At the ωB97X-D3(BJ) level, the transition state of the gas-phase oxygen transfer PtCl2(CO) + N2O → PtOCl2(CO) + N2 (reaction path with spin multiplicity 1) shows an absolute value of the imaginary frequency of 987 1/cm, a Hirshfeld charge of the first reactant fragment of -0.03 e and a magnitude of the net spin population on the first reactant's atoms of 0.17.